BaHfSi3O9 (P-6c2), +0.8% biaxial strain in the (0001) plane
functional: DFT-PBEsol
m$_h$* (harmonic average over directions): 2.834 m0
strain energy: 0.784 meV/atom
mean in-plane normal stress in the tension-positive convention: 1.343 GPa

In3AlO6 (Cm)
functional: DFT-PBE
remark: doubtful
m$_h$* (harmonic average over directions): 1.984 m0

Bi4SSe5, sheet
functional: DFT-PBE
remark: doubtful
m$_h$* (harmonic average over directions): 1.447 m0

tetragonal PbF$_2$ (P4$_1$2$_1$2, no. 92)
functional: DFT (r2SCAN)
remark: doubtful
m$_h$* (harmonic average over directions): 3.312 m0

triclinic Li$_4$TeO$_5$ (P-1, no. 2), -1.5% biaxial strain in the (010) plane
functional: DFT-PBEsol
m$_h$* (harmonic average over directions): 2.012 m0
strain energy: 2.822 meV/atom
mean in-plane normal stress in the tension-positive convention: -2.941 GPa

rhombohedral Cs$_4$InNbBr$_{12}$ (R-3m, no. 166), -0.8% uniaxial strain along [11-20]
functional: DFT-PBE
remark: doubtful
m$_h$* (harmonic average over directions): 2.314 m0

trigonal Cd$_7$MgSe$_8$ (P3m1, no. 156)
functional: LAK
m$_h$* (harmonic average over directions): 0.404 m0

tetragonal LaBiGa$_2$O$_6$ (P4/mmm, no. 123)
functional: DFT-PBEsol
remark: doubtful
m$_h$* (harmonic average over directions): 1.362 m0

orthorhombic CrAlO$_2$Cl$_2$ (Pmm2, no. 25), +3% uniaxial strain along [010], other dimensions held
functional: SCAN
remark: doubtful
m$_h$* (harmonic average over directions): 1.381 m0

Ba2ZrTiO6 (P4/mmm), -2.4% biaxial strain in the (001) plane
functional: DFT-PBEsol
remark: doubtful
m$_h$* (harmonic average over directions): 1.156 m0
strain energy: 19.75 meV/atom

monoclinic Pb$_2$ZrSnO$_6$ (Cm, no. 8), -1.2% biaxial strain in the (001) plane
functional: LAK
m$_h$* (harmonic average over directions): 0.679 m0

rhombohedral MgGeO$_3$ (R32, no. 155), +1.6% biaxial strain in the (11-20) plane, other dimensions held
functional: DFT (r2SCAN)
remark: doubtful
m$_h$* (harmonic average over directions): 2.498 m0

tetragonal BaPdF$_4$ (I4/mcm, no. 140)
functional: DFT-PBEsol
remark: doubtful
m$_h$* (harmonic average over directions): 5.091 m0

orthorhombic In$_2$SeS (Pnma, no. 62)
functional: r²SCAN+rVV10
m$_h$* (harmonic average over directions): 0.286 m0

monoclinic ZnInGaTe$_4$ (C2, no. 5), +1.5% biaxial strain in the (001) plane
functional: DFT-PBEsol
m$_h$* (harmonic average over directions): 0.175 m0
strain energy: 2.939 meV/atom
mean in-plane normal stress in the tension-positive convention: 1.036 GPa

orthorhombic Pb$_2$TiSnO$_6$ (Pmm2, no. 25)
functional: DFT (r2SCAN)
m$_h$* (harmonic average over directions): 0.594 m0

orthorhombic SiZr$_2$GeO$_8$ (Pmm2, no. 25), at 1 GPa
functional: PBE+D3(BJ)
remark: doubtful
m$_h$* (harmonic average over directions): 1.360 m0

monoclinic Ga$_2$Al$_3$Sb$_5$ (Cm, no. 8), -3% biaxial strain in the (001) plane
functional: DFT-PBE
m$_h$* (harmonic average over directions): 0.115 m0
strain energy: 16.23 meV/atom
mean in-plane normal stress in the tension-positive convention: -2.930 GPa

monoclinic Pb$_2$Se$_2$VO$_8$Cl (P2$_1$, no. 4), +2.25% shear strain between [010] and [100]
functional: RPBE
m$_h$* (harmonic average over directions): 3.863 m0

tetragonal Sr$_2$SnGeF$_8$ (P4mm, no. 99)
functional: rVV10
m$_h$* (harmonic average over directions): 5.340 m0

tetragonal MgPb$_3$O$_4$ (P4mm, no. 99)
functional: DFT (LDA)
m$_h$* (harmonic average over directions): 2.466 m0

monoclinic Al$_6$PAs$_5$ (Pm, no. 6), -1.5% biaxial strain in the (001) plane
functional: rSCAN
m$_h$* (harmonic average over directions): 0.286 m0

monoclinic GeSi$_9$ (Cm, no. 8), +2% uniaxial strain along [010], other dimensions held
functional: GFN1-xTB (tight binding)
m$_h$* (harmonic average over directions): 0.311 m0
strain energy: 3.995 meV/atom
longitudinal stress in uniaxial tension (+) or compression (−): 2.806 GPa

tetragonal Sn$_2$ZrTiO$_6$ (P4mm, no. 99)
functional: DFT (LDA)
m$_h$* (harmonic average over directions): 0.445 m0